Simulation summary

| Compound | Space group | System | Functional | Remark | Result |
|---|---|---|---|---|---|
| In-Zn-O in the amorphous phase (In:Zn at. ratio 1:5) | - | Zn atom (neighbours O at 1.92, 1.94 and 1.95 Å; H at 1.71 Å; nearest metal Zn at 2.92 Å; 1.71 Å from the defect) at interstitial H (charge -1; as H on metal; nearest metals Zn at 1.7 Å, Zn at 1.7 Å, Zn at 1.7 Å, Zn at 3.3 Å and Zn at 3.4 Å) | DFT (r2SCAN) | not checked against measurements; a learned potential made the glass; usually not the lowest form at this charge; without the cell's charged background, about 0.2 eV higher per unit of positive charge; with the core hole its sign may differ | initial-state Zn 1s binding-energy shift (relative to its element's mean in the defect-free film) 0.01 eV; initial-state Zn 1s binding-energy shift (relative to the same atom without the defect) -0.18 eV |
| bixbyite indium oxide | - | zirconium–vacancy complex (Zr_{In}–V_{In}), charge -1, spin 1/2, on the In site with 6 O at a mean 2.18 Å and the In site with 6 O at a mean 2.19 Å, about C1 symmetry, nucleus: Zr with 6 O at 1.97 to 2.26 Å, part of the defect, 5.37 Å from the atom with the most spin | PBEsol on HSE06 geometries | this charge is never the stable one; the sign means little, as η is near 1 | quadrupole coupling eQVzz/h of ⁹¹Zr 37.5 MHz |
| cluster of 6 Re atoms on a MoTe2 monolayer | - | lowest-energy 3D or upright configuration | r2SCAN+rVV10 | - | shortest Re-Re distance within the cluster 2.43 Å; shortest distance to a surface Te atom 2.65 Å; net Bader charge on the cluster 0.47 e; net Hirshfeld spin moment on the cluster 1.8 μB; adhesion energy against the free cluster frozen in this shape (positive if bound) 5.53 eV |
| otherwise hydrogen-terminated diamond(111) | - | reaction SiH2(g) → SiH2* (addition to dangling bonds; one Si atom bonds to the bare site) at a bare C atom, neighbouring C capped by H, 0.88 nm² simulation cell | r2SCAN+rVV10 | - | length of the new Si-C bond in the product 1.96 Å |
| hexagonal HfB2 (hafnium diboride) | P6/mmm, No. 191 | AlB2-type phase, under pure shear stress on (0001) along [2-1-10] | DFT (r2SCAN) | - | strain normal to the plane (at 21% shear strain) 5.7 %; strain normal to the plane (at 24.5% shear strain) 7.5 %; strain normal to the plane (at 28% shear strain) 9.4 %; strain normal to the plane (at 31.5% shear strain) 11.4 %; strain normal to the plane (at 35% shear strain) 13.3 % |
| wet-etch step in which aqueous OH⁻ with N(CH3)4⁺ cleaves the Ge-Ge bond of GeH(GeH3)(OH)-GeH3 (cluster model of Ge) | - | reactants plus 3 explicit H2O, preformed etchant complex conc. 1 M, associative mechanism | ωB97M-V/C-PCM//B3LYP-D4 | this method missed its lab check | Gibbs energy of the reactant complex relative to the separated reactants (25 °C) 4.5 kJ/mol; Gibbs energy of the first transition state relative to the separated reactants (Ge-O forms and H transfer, 25 °C) 30.4 kJ/mol; Gibbs energy of the first intermediate relative to the separated reactants (adduct, 25 °C) 25.9 kJ/mol; Gibbs energy of the second intermediate relative to the separated reactants (with the bond broken and a new group on the center, 25 °C) 28.7 kJ/mol; Gibbs energy of the third transition state relative to the separated reactants (H transfer, 25 °C) 51.1 kJ/mol; Gibbs energy of the product complex relative to the separated reactants (25 °C) 3.1 kJ/mol |
| α-cristobalite SiO2(101) with 4.9 NH2 per nm² | - | etch step (*O)3Si(OH) + H2O(g) + H2O(g) → (*O)2Si(OH)2 + *OH + H2O(g) (H2O breaking the Si-O back bond, with a second H2O as the proton's relay), 1.63 nm² cell | rev-vdW-DF2//r2SCAN+rVV10 | r2SCAN+rVV10 missed its lab check on barriers; a better way to the gas may need less; a lower path may exist; the surface is metastable, as it has a lower form | overall barrier (largest rise from any state to a later one, desorption included) 1.68 eV |
| regular Si-Si bond with added N near the interface of SiO2 on Si0.5Ge0.5(001) strained to Si | - | within Si0.5Ge0.5, 1.6 Å from interface no. 1 | DFT (r2SCAN) | one site in one model; its rebonding leaves an atom further out short of a bond; not checked against measurements | binding energy (positive if bound) relative to a free N atom (charge 0 before and after) 5.99 eV; binding energy (positive if bound) relative to a free N atom (Fermi level at the CBM of Si0.5Ge0.5) 6.38 eV |
| fluorinated rutile SnO2(110) surface (4.7 terminal F/nm², 4.7 bridging F/nm²) | - | O atom (in Cl2MoO2; bonded to Mo) of reacted MoO2Cl2 (turned into Cl2FMoO2 (with F from the slab, on F and Sn)), adsorbed at a surface density of 0.78 × 10¹⁴ per cm² | r2SCAN ΔSCF on r2SCAN+rVV10 geometries | not checked against measurements; other products may be lower | core-level O 1s binding-energy shift (relative to O bonded to Mo in gaseous MoO2Cl2) -0.53 eV; initial-state part of the O 1s shift (relative to O bonded to Mo in gaseous MoO2Cl2) 0.74 eV; final-state (screening) part of the O 1s shift (relative to O bonded to Mo in gaseous MoO2Cl2) -1.27 eV |
| amorphous Ga-Zn oxide (Ga:Zn = 2:1) | - | O atom (bonded to 1 Ga and 2 Zn; 2.94 Å from the defect) at an O vacancy (charge +2; the missing O was bonded to 2 Ga and 1 Zn; nearest metals Ga at 1.9 Å, Ga at 2.2 Å, Zn at 2.5 Å, Ga at 3.4 Å and Ga at 3.5 Å) | DFT (r2SCAN) | such values missed their lab check; a learned potential made the glass | quadrupole coupling C_Q of ¹⁷O 5.25 MHz; field-gradient asymmetry η 0.88 |
| anatase TiO2 with 1 Zn for Ti and 1 interstitial Zn in 8 formula units | - | lowest arrangement found, stress-free | DFT-PBEsol | the same calculation in r2SCAN+rVV10 missed its lab check; functionals give different forms of the rutile cell; these methods wrongly put other TiO2 phases below rutile | energy relative to the rutile phase -42.0 meV per formula unit |
| Ga-Zn-O in the amorphous phase (Ga:Zn at. ratio 5:1) | - | Ga atom (bonded to 4 O at 1.82 to 1.89 Å) (the lower in coupling of 2 such), quenched, defect-free, sample ID 7 | r2SCAN with semicore states | such values missed their lab check; a learned potential made the glass | quadrupole coupling C_Q of ⁷¹Ga 8.5 MHz |
| the reaction SiF4* → SiF3* + F* on Si-terminated Mo3Si(110) precovered with 14.8 Si per nm² | - | 1.35 nm² cell | optB88-vdW//rev-vdW-DF2 | the same calculation in rev-vdW-DF2 missed its lab check on clean surfaces' barriers; the surface itself rearranges; the layer rearranges into a higher form than its reference, and a lower one may exist; an adsorbed state may be short-lived; the layer has a lower arrangement that the search missed | reverse activation barrier from the separately adsorbed products 2.00 eV |
| initial complex of RhHCl2 with BH3 on the gas-phase ligand-exchange pathway to RhH2Cl + BH2Cl | - | triplet spin state | r2SCAN-D4//ωB97X-D3(BJ) | not checked against measurements | enthalpy at 298 K relative to the separated reactants -106.5 kJ/mol |
| monoclinic hafnium oxide | P2_1/c, No. 14 | indium–niobium complex (In_{Hf}–Nb_{Hf}), total magnetic moment 1 μB for q = +1 and 0 μB for q = 0 | DD-r2SCAN | such values missed their lab check | effective phonon energy (charge +1, along the +1/0 configuration coordinate) 27 meV; relaxation energy (charge 0, from the geometry of charge +1) 1.35 eV; Huang Rhys factor (charge 0, from the geometry of charge +1) 40; effective phonon energy (charge 0, along the +1/0 configuration coordinate) 29 meV; emission width at 0 K (electron capture at charge +1) 0.54 eV |
| SiH3Cl* on Si-terminated IrSi(011) (b < a < c) at a preadsorbed Cl coverage of 8.9 nm⁻² | - | A = 1.57 nm² | r2SCAN+rVV10//rev-vdW-DF2 | the same calculation in rev-vdW-DF2 missed its lab check on clean surfaces | adsorption energy (negative if bound) -0.32 eV |
| gas-phase dissociative ionization e⁻ + CoF(iPr-amd) → Co(iPr-amd)⁺ + F + 2 e⁻ | - | iPr-amd: N,N'-diisopropylacetamidinato | PBE0-D3(BJ)//ωB97X-D3(BJ) | not checked against measurements | thermochemical threshold energy at 0 K 11.28 eV |
| free-standing ZrO2 slab (parent phase: tetragonal P42/nmc, orientation: (101), cation layers: 6) | - | indexed on a 3.6 × 3.6 × 5.2 Å cell, with 2 H2O taken up on each face, doped with 1 Ge for Zr per 45 Å² cell, dopants in the middle layers | PBEsol on r2SCAN+rVV10 geometries | not checked against measurements; sensitive to the arrangement of H | magnitude of the change on doping in the vacuum-level step 0.01 eV |
| cyclo[C(CH2CH3)CH2CH2CH2CH] adsorbed on Rh(100) | - | - | optB88-vdW//rev-vdW-DF2 | the same calculation in rev-vdW-DF2 missed its lab check | adsorption energy (negative if bound) -1.63 eV; formation energy (against CH4(g) and H2(g)) 4.25 eV |
| a 2-atom Zn cluster on bare θ-TaN(0001), ending in Ta | - | lowest form found, unreacted with the surface | RPBE | the same calculation in r2SCAN+rVV10 missed its lab check | binding energy per atom against isolated adatoms (positive if bound) -0.05 eV; energy to detach one atom as an isolated adatom -0.10 eV; energy per atom relative to the bulk metal -0.61 eV; binding energy per atom against free atoms (positive if bound) 1.35 eV |
| amorphous mixed oxide of indium, gallium and zinc in the atomic proportions 3:2:1 | - | In atom (neighbours O at 2.14, 2.14, 2.15, 2.18 and 2.22 Å; nearest metal Ga at 3.03 Å; 2.02 Å from the defect) at an O vacancy (charge +2; the missing O was bonded to 3 In; nearest metals In at 2.0 Å, In at 2.3 Å, In at 2.4 Å, Ga at 3.1 Å and Ga at 3.4 Å) | LAK on r2SCAN geometries | such values missed their lab check, which had only other elements; a learned potential made the glass | quadrupole coupling C_Q of ¹¹⁵In 228 MHz; field-gradient asymmetry η 0.50 |
| tetragonal germanium dioxide | - | iridium substituting for germanium (Ir_{Ge}), total magnetic moment 1 μB for q = 0 and 0 μB for q = -1 | hybrid DFT (HSE06) | - | transition level above valence band (0/-1) 2.79 eV; transition level below conduction band (0/-1) 0.98 eV |
| diffusion of the interstitial H along the (101) twin boundary in MnP-type NiSi | - | - | DFT-PBEsol | not checked against measurements; some host atoms leave their sites in the lowest form | segregation energy from the same defect in bulk NiSi (negative if bound) -0.75 eV |
| tetragonal TiTaN2 | I4_1/amd, No. 141 | fluorine diffusing interstitially, direction of slowest transport, nearly the same in all directions | RPBE + harmonic transition-state theory on rescaled r2SCAN geometries and vibrations | not checked against measurements; the real crystal is probably full of vacancies, unlike this ideal one; most of the impurity would be trapped at vacancies, so a measured diffusivity would be lower | log10 of the diffusivity in m²/s (100 °C) -19.2; log10 of the diffusivity in m²/s (400 °C) -13.8; log10 of the diffusivity in m²/s (800 °C) -11.3; activation energy of diffusion (Arrhenius slope at 400 °C) 0.90 eV; log10 of the diffusion prefactor D0 in m²/s (400 °C) -7.1 |
| rearranged form of fluorinated β-Ga2O3(010), with terminal F and bridging F | - | recoil ejection of GaF from the surface, Ga at z_top − 1.57 Å (z_top = highest atom), GaF kicked as one unit along the outward normal with its shared ligands, bonded to the surface via 2 Ga-O, 3 Ga-F and 1 F-Ga, A = 1.37 nm², T = 0 K, 14.49 eV recoil, single trajectory, fragment = kicked atoms + ligands that went with them − any that came off | r2SCAN molecular dynamics | - | force pulling the departing fragment back (at 112.87 fs) 0.62 eV/Å; force pulling the departing fragment back (at 143.93 fs) -3.58 eV/Å; force pulling the departing fragment back (at 164.51 fs) 0.56 eV/Å; force pulling the departing fragment back (at 185.03 fs) 2.84 eV/Å; force pulling the departing fragment back (at 211.72 fs) 0.68 eV/Å |
| the gas-phase oxidative addition Rh(C2H4)(acac) + GeH4 → RhH(C2H4)(GeH3)(acac) | - | acac: acetylacetonate | ωB97X-D3(BJ) | the bond is only partly broken in the product | Hirshfeld charge on the Rh in the product 0.29 e |
| BAs (F-43m) with Mg on 3.12% of the B sites (1.1×10²¹ cm⁻³) | - | periodic array of neutral dopants, at the undoped r2SCAN lattice, no spin-orbit coupling | LAK on r2SCAN geometries | not checked against measurements | Fermi level below the valence band edge 0.298 eV; Fermi level below the conduction band edge 1.809 eV |
| Ga-Zn-O in the amorphous phase (Ga:Zn at. ratio 1:2) | - | Zn atom (bonded to 4 O; 2.84 Å from the defect) at an O vacancy (charge +2; the missing O was bonded to 4 Zn; nearest metals Zn at 2.4 Å, Zn at 2.5 Å, Zn at 2.7 Å, Zn at 2.8 Å and Zn at 3.2 Å) | DFT (r2SCAN) | such values missed their lab check; a learned potential made the glass | quadrupole coupling C_Q of ⁶⁷Zn 23.3 MHz; field-gradient asymmetry η 0.78 |
| GaN (gallium nitride) | - | manganese–beryllium complex (Mn_{Ga}–Be_{i}), charge-state-specific ground-state geometry | hybrid DFT (HSE06) | not checked against measurements | transition level above the valence band top at a hydrostatic volume change of -1.5% (+2/+1) 0.757 eV; transition level above the valence band top at a hydrostatic volume change of +1.5% (+2/+1) 0.741 eV; transition level above the valence band top at -2% biaxial strain in the (001) plane (+2/+1) 0.535 eV; transition level above the valence band top at +2% biaxial strain in the (001) plane (+2/+1) 0.816 eV; transition level above the valence band top at -1% strain under uniaxial stress along [100] in the most favourable orientation (+2/+1) 0.660 eV; transition level above the valence band top at +1% strain under uniaxial stress along [100] in the most favourable orientation (+2/+1) 0.741 eV |
| aqueous-phase hydrolysis of the Si-O linkage by water in the Si(OSiH3)(OH)2-OSiH3 cluster representing SiO2 | - | 1 extra explicit H2O, pure water, associative mechanism | PBE0-D3(BJ)/SMD//B3LYP-D4 | this method missed its lab check | Gibbs energy barrier at 25 °C (largest rise from the reactants or any minimum reached first) 108.9 kJ/mol; log10 of the Eyring rate per bond in s⁻¹ (25 °C, in pure water) -6.3 |
| HF + HCl attack on the B-O bond of the borosilicate glass cluster BF2-OSi(OH)3, aqueous phase | - | reactants plus 3 explicit H2O, preformed etchant complex conc. 1 M, associative mechanism | r2SCAN-D4/SMD//B3LYP-D4 | this method missed its lab check; no saddle was found, so a constrained structure stands in for it | Gibbs energy of the first transition state relative to the separated reactants (B-F forms and H transfer, 25 °C) 12.1 kJ/mol; Gibbs energy of the third transition state relative to the separated reactants (B-O breaks, 25 °C) 34.9 kJ/mol |
| ZnO (zinc oxide) | - | phosphorus substituting for oxygen (P_{O}), total magnetic moment 0 μB for q = +5 and 1 μB for q = +4, metastable configuration at q = +5 | DD-r2SCAN | it has rearranged away from the named sites; the same atoms are lower as another defect; one charge is never the lowest (negative U); an unsure charge correction | transition level above valence band (+5/+4) 1.66 eV; transition level below conduction band (+5/+4) 1.68 eV |